First-principles data

Si(111), with one H on each top Si atom, recoil ejection of H from the surface, kick along the outward normal to the H atom, which has 1 H-Si bond to the surface and is outermost, 1.15 nm² cell at 0 K by r²SCAN molecular dynamics (remark: not checked against measurements) -> est. post-escape outward K.E. of H (recoil energy 3.642 eV) 0.08 eV, est. post-escape outward K.E. of H (recoil energy 5.208 eV) 1.68 eV
ReAl6 in Cmcm, single Al self-diffusion hop by the vacancy mechanism, Al(8g) → equivalent site, jump length 2.74 Å, fractional displacement (-0.36, 0, 0) by LAK + a wind-force scattering model (remark: the same calculation in r2SCAN missed its lab check; its sign is often wrong in transition metals) -> electron-wind coefficient K = Z*_wind ρ for current along the jump (negative for a push along the electron flow) 134 uOhm cm
aqueous [GeCl(OH)4]⁻, trigonal bipyramidal, singlet by B3LYP-D4/C-PCM with no outer waters -> Ge–Cl bond length 2.622 Å, shortest Ge–OH bond length 1.796 Å, length of the longest germanium–hydroxide bond 1.827 Å
surface reaction CCCC_ads → CCC_ads + C_ads over Ir(211) by harmonic transition-state theory on rev-vdW-DF2 (remark: this method missed its lab check on barriers) -> lg(k_fwd/s⁻¹) at 200 °C 0.4, lg(k_fwd/s⁻¹) at 300 °C 2.6, lg(k_fwd/s⁻¹) at 400 °C 4.1, lg(k_rev/s⁻¹) at 300 °C, site-normalised, unit coverages 1.3
reaction Mo(N(CH3)2)4* → Mo(CH3NCH2)(N(CH3)2)3* + H* on Si-terminated tetragonal MoSi2(112) precovered with 15.7 Si per nm², supercell area of 1.65 nm² by r²SCAN+rVV10//rev-vdW-DF2 (remark: the same calculation in rev-vdW-DF2 missed its lab check on clean surfaces' barriers; the barrier may be too high, as the path starts above the reactants' lowest state; the layer rearranges into a lower form than its reference; the search may have missed a lower arrangement of the layer; the layer is metastable; the clean surface's value is doubtful; it binds differently on the clean surface) -> coverage-induced shift of the transition-state energy from its clean-surface value, both relative to the gas phase -1.20 eV
C54 TiSi2(001) with one surface Ti vacancy per cell, 157 Å² surface cell, with a the shortest axis and c the longest by r²SCAN + Boltzmann transport (remark: this method missed its lab check on pure metals; the bare face reconstructs in this cell) -> drift-momentum loss fraction 1 − p on electron scattering (specular = 0) 0.709, current-direction-averaged slope of film resistivity versus inverse thickness per surface, thick-film limit 11.65 μΩ cm nm, surface-scattering contribution to the resistivity–thickness product per surface, thick-film limit, current along [100] 12.44 μΩ cm nm, surface-scattering contribution to the resistivity–thickness product per surface, thick-film limit, current along [010] 10.85 μΩ cm nm, σ_diff per defect 70.2 Å², excess ρ·t over the clean surface for a normalized defect density of 1 nm⁻² 11.53 μΩ cm nm
the gas-phase dissociation Ti(OEt)2⁺ → Ti(OEt)⁺ + OEt by ωB97M-V//ωB97X-D3(BJ) (remark: not checked against measurements; a structure keeps a stray imaginary mode) -> 0 K dissociation energy 4.59 eV
slab model of the orthorhombic Pca21 HfO2 (111) surface (free-standing, 5 cation layers), P ∥ c, OH⁻(ads) on the P+ face and H⁺(ads) on the P− face, 2 of each per 45 Å² cell by r²SCAN+rVV10 (remark: the same calculation in HSE06 missed its lab check; sensitive to the arrangement of H; the k-mesh can miss a band edge) -> ionization energy from the bulk VBM at the positive polar surface 5.62 eV, ionization energy (IE) from the bulk VBM at the face with negative polarization charge 5.56 eV
BPSG (Si28B6P4O75 model, Si:B:P = 14:3:2), reaction Si-O + H2O → Si-OH + H-O of one molecule with one Si-O bond, at one 1.66 Å bond picked for a low transition state, with the attacked Si bonded to 4 O, and the leaving O to 1 P and 1 Si at an angle of 123° to the bond, in the product by r²SCAN+rVV10 (remark: the glass is a bond-switching model; other bonds change too; the molecule splits at another bond first) -> Bader charge on the attacked Si atom 3.25 e, Bader effective charge of the departing O atom -1.47 e, Bader charge on the O atom of the molecule -1.49 e, Bader effective charge of the H atom that undergoes transfer 0.70 e
planar-constrained hexagonal h-AlN with 25% of the cations replaced by Mg and 12.5% by Ta, in-plane lattice fixed to that of wurtzite (0001) at +3% biaxial strain, one Al30Mg12Ta6N48 special quasirandom structure by HSE06 on r²SCAN+rVV10 geometries (remark: not checked against measurements) -> energy referenced to the wurtzite film 55.0 meV per formula unit
gas-phase dissociation CoMe(CO) → CoMe + CO by ωB97M-V//ωB97X-D3(BJ) (remark: not checked against measurements; unsure, as CCSD(T) disagrees) -> BDE at 0 K 1.20 eV
amorphous In-Ga-Zn-O (In:Ga:Zn = 2:1:3), In atom (neighbours O at 2.08, 2.09, 2.13, 2.14, 2.33 and 2.64 Å; nearest metal Ga at 3.02 Å; 4.97 Å from the defect) at an O vacancy (charge +1; the missing O was bonded to 1 In and 2 Zn; nearest metals Zn at 1.6 Å, In at 2.0 Å, Zn at 2.5 Å, Zn at 3.3 Å and Zn at 3.4 Å) by HSE06 on r²SCAN geometries (remark: not checked against measurements; a learned potential made the glass; the structure isn't a minimum in HSE06; it may ionize in a larger cell; this method's Ga and In couplings were 30 to 70% too small in two measured radicals; the isotropic part lacks core polarization; this form is never the stable one in HSE06) -> isotropic hyperfine constant A_iso of ¹¹⁵In 81.8 MHz, ¹¹⁵In HFCC (smallest-magnitude principal component) 79.3 MHz, principal hyperfine parameter A_ii of ¹¹⁵In (second largest in magnitude) 79.8 MHz, principal ¹¹⁵In hyperfine coupling constant of greatest magnitude 86.3 MHz
amorphous In-Zn-O with In:Zn = 1:2, In atom (neighbours O at 2.08, 2.08, 2.13, 2.13 and 2.18 Å; nearest metal Zn at 2.98 Å; 3.24 Å from the defect) at interstitial H (charge 0; as H on metal; nearest metals Zn at 1.8 Å, Zn at 1.8 Å, Zn at 1.9 Å, Zn at 2.8 Å and In at 3.2 Å) by DFT (r2SCAN) (remark: a learned potential made the glass; this form is never the stable one in HSE06) -> N_s↑ − N_s↓ in the atom's PAW sphere -0.001 electrons, n_p↑ − n_p↓ within the atomic PAW sphere -0.002 electrons, d-projected spin population within the atomic PAW sphere 0.001 electrons
β-Si3N4(0001) with 6.0 NH2 and 6.0 NH per nm², surface N atom (bonded to H and Si, and to Si of the adsorbate; accepting an H bond from N, donating an H bond to N; level with the adsorbate-free surface's top heavy atom) beside the adsorbed product of the step N-H* + SiMe3Cl → N-SiMe3* + HCl, coverage 0.67 per nm² by HSE06 ΔSCF on r²SCAN+rVV10 geometries (remark: its lab check passed, but had no case like this; the product may have lower forms) -> N 1s core-electron binding energy (CEBE) from the adsorbate-free substrate's vacuum level on a scale anchored to one measured line 401.06 eV, N 1s binding energy shift relative to the substrate peak 0.62 eV
In8RhLa2 in P4/mmm, relaxed using the r2SCAN functional by LAK -> G/A (ballistic) across (001) 0.275 ×10¹⁵ S/m², G/A (ballistic) across (100) 0.460 ×10¹⁵ S/m², G/A (ballistic) across (110) 0.482 ×10¹⁵ S/m², G/A (ballistic) across (101) 0.449 ×10¹⁵ S/m², G/A (ballistic) across (111) 0.469 ×10¹⁵ S/m²
Ru(0001), with a quarter layer of O in hcp hollows (2×2), reaction BuSH → SBu* + H* (by S-H scission, on the surface's metal atoms; BuSH = butanethiol), 1.01 nm² cell by r²SCAN+rVV10 (remark: this method missed its lab check on barriers) -> ΔE‡ (from the adsorbed state) 0.57 eV, ΔE‡ relative to the separated reactants -1.34 eV
InGaZnO4 in the amorphous phase, O atom (bonded to 2 In, 1 Ga and 1 Zn; 3.02 Å from the defect) at an O vacancy (charge 0; the missing O was bonded to 1 In, 1 Ga and 1 Zn; nearest metals Zn at 1.6 Å, Ga at 1.9 Å, In at 1.9 Å, Ga at 2.6 Å and Ga at 3.0 Å) by LAK on r²SCAN geometries (remark: such values missed their lab check; a learned potential made the glass) -> ¹⁷O quadrupolar coupling constant C_Q -2.06 MHz
As dangling bond (backed by one As, one Ga and one In) with added F near the interface of Al2O3 on As-terminated In0.5Ga0.5As(001), bottom As-terminated (001) In0.5Ga0.5As/Al2O3 interface #2, site 1.3 Å into In0.5Ga0.5As by HISS (remark: one site in one model; the site was built around H, so may be tight; a lower structure may be missing; the passivant doesn't stay bonded at the defect; the defect moves or rebonds away from this site; not checked against measurements) -> energy change upon passivation, with atoms supplied by or released as F2 molecules and the Fermi energy at the center of the In0.5Ga0.5As bandgap (negative when exothermic) -3.45 eV, passivation reaction energy (negative if exothermic) from HF, releasing 1/2 H2 (Fermi level at mid-gap of In0.5Ga0.5As) -0.40 eV
a-SiO2 with a surface OH coverage of 4.1 per nm², reaction OH* + Si(OH)(OtBu)3 → C12H27O4Si* + H2O (Si(OH)(OtBu)3 = tris(tert-butoxy)(hydroxy)silane), surface cell area 1.45 nm² by optB88-vdW//r²SCAN+rVV10 (remark: not checked against measurements; one patch of a glass that a learned potential made; the slab has a lower form) -> ΔE_rxn (separated reactants → adsorbed products) -1.82 eV, reaction energy from the separated reactants to the separated products -1.12 eV, energy of the separated products relative to the separated reactants, with surface annealing -1.20 eV, E_des of the gaseous product 0.70 eV
solid Ag(C10H10F7O2)(PEt3) (C10H10F7O2 has SMILES CC(C)(C)C(=O)C=C([O-])C(F)(F)C(F)(F)C(F)(F)F), molecular crystal, space group Pbcn, 8 formula units per primitive cell by rev-vdW-DF2 -> ⟨Ag–O⟩ 2.279 Å, ⟨Ag–P⟩ 2.318 Å, shortest H···H contact between neighboring molecules 2.07 Å, closest approach of oxygen and hydrogen atoms in different molecules 2.42 Å, closest approach of carbon and hydrogen atoms in different molecules 2.85 Å, shortest Ag···Ag contact between neighboring molecules 3.51 Å
Ti on free-standing pristine graphene under +2% biaxial strain (tensile) by rev-vdW-DF2 on r²SCAN+rVV10 geometries (remark: the same calculation in r2SCAN+rVV10 missed its lab check) -> −ΔE_ads at the most stable site, relative to the free atom 1.98 eV, penetration transition-state energy vs. free atom 4.16 eV
an isolated pair of neutral He and Na atoms, lowest electronic state found, classical scattering by the repulsive part of the potential, Na striking He at rest, by laboratory energy by scalar-relativistic r²SCAN (remark: not checked against measurements) -> nuclear stopping power per unit atomic number density at 674 eV 166 eV Å², nuclear stopping power per unit atomic number density at 2023 eV 182 eV Å², nuclear stopping power per unit atomic number density at 6744 eV 189 eV Å², nuclear stopping power per unit atomic number density at 20231 eV 160 eV Å²
gaseous CFBr, name: bromofluoromethylene by ωB97M-V//ωB97X-D3(BJ) -> GS spin multiplicity 1
gaseous PdF4, name: palladium tetrafluoride by B2GP-PLYP-D3(BJ)//ωB97X-D3(BJ) (remark: not checked against measurements; the double hybrid and the other functionals disagree; an electronic state is unsure) -> vertical ionization energy 14.60 eV
neutral Ti atom interacting with a neutral Nb atom in vacuum, zero of energy at infinitely separated atoms, lowest electronic state obtained by scalar-relativistic CCSD(T) (remark: not checked against measurements) -> interatomic potential at 0.35 Å 4238.6 eV, interatomic potential at 0.4 Å 2926.9 eV, interatomic potential at 0.45 Å 2097.5 eV, interatomic potential at 0.5 Å 1543.8 eV, interatomic potential at 0.6 Å 880.7 eV, interatomic potential at 0.7 Å 521.7 eV
thermal ALD of RuSi on Ru/Si-terminated CsCl-type RuSi(110) from Ru(EtCp)2, then Si2H6, doses: 10 Pa for 2 s then 100 Pa for 10 s, with 5 s purges by a mean-field microkinetic model on RPBE//rev-vdW-DF2 (worse than guessing on published processes) (remark: this model missed its lab check; growth from the precursor alone may be false; the model has no sink for the precursor's carbon, so any that stays limits growth; no growth of RuSi; that may be false, as this functional puts deposition too far uphill) -> net Ru deposition per ALD cycle at 400 °C 0.00 atoms/nm², net Si deposition per ALD cycle at 400 °C 0.00 atoms/nm²
a free-standing (111) film of 5 cation layers cut from polar orthorhombic (Pca21) Hf0.5Zr0.5O2, polar axis c, Hf and Zr in alternate planes, with 2 × (OH⁻ added on the positive face and H⁺ added on the negative face) per 45 Å² cell by r²SCAN+rVV10 (remark: not checked against measurements; it may have no barrier to the lower form; only metastable) -> cation-plane spacing d(1–2), numbered inwards from the face at the positive end of the polarisation 2.927 Å, cation-plane spacing d(2–3), numbered inwards from the face at the positive end of the polarisation 2.874 Å, cation-plane spacing d(3–4), numbered inwards from the face at the positive end of the polarisation 2.883 Å, cation-plane spacing d(4–5), numbered inwards from the face at the positive end of the polarisation 2.939 Å
bare wurtzite ZnO(10-10), etch step CH3F(g) → CH3 (on 1 O) + F (on 2 Zn) (CH3F breaking its C-F bond), 1.34 nm² cell by transition-state theory on HSE06-D3(BJ)//r²SCAN+rVV10 (remark: not checked against measurements) -> log10 of the reaction rate per free site in s⁻¹ from the gas phase at 1 Torr and 25 °C -23.2, log10 of the reaction rate per free site in s⁻¹ from the gas phase at 1 Torr and 250 °C -12.1, log10 of the reaction rate per free site in s⁻¹ from the gas phase at 1 Torr and 600 °C -5.9, log₁₀[k(25 °C)/s⁻¹] for reaction from the adsorbed complex -21.5, log₁₀[k(250 °C)/s⁻¹] for reaction from the adsorbed complex -7.1, log₁₀[k(600 °C)/s⁻¹] for reaction from the adsorbed complex 0.6
NH⁻ + N2 fragmentation channel in DEA to gaseous HN3, parent molecule: hydrazoic acid by r²SCAN-D4//ωB97X-D3(BJ) (remark: not checked against measurements) -> E_th (thermochemical, 0 K) 0.76 eV
amorphous In-Ga-Zn-O (In:Ga:Zn = 5:1:3), In atom (bonded to 6 O; 3.05 Å from the defect) at interstitial H (charge +1; as a hydroxyl; nearest metals Zn at 2.4 Å, In at 2.7 Å, In at 2.9 Å, In at 2.9 Å and In at 2.9 Å) by HSE06 on r²SCAN geometries (remark: such values missed their lab check, which had only other elements; a learned potential made the glass; includes a lasting rearrangement of the glass) -> ¹¹⁵In NQCC (C_Q) -222 MHz
gaseous C2H3Cl, name: chloroethylene by ωB97X-D3(BJ) -> Hirshfeld charge of the CH2 group 0.02 e, Hirshfeld charge of the CH group 0.01 e, Hirshfeld atomic charge of Cl -0.03 e
HfO2:Er (18.8 cat%) in the monoclinic P21/c phase with compensating V_O on 4.69% of sites, zero stress, one Hf26Er6O61 special quasirandom structure (SQS) by r²SCAN+rVV10 (remark: not checked against measurements) -> average high-frequency dielectric constant ε_∞ 4.40